Rb4PtP2 (R-3m)
functional: r²SCAN+rVV10 shifted to the HSE06 gap
n(E ⊥ c) at 589 nm: 2.05
index of refraction along c at a wavelength of 589 nm: 7.78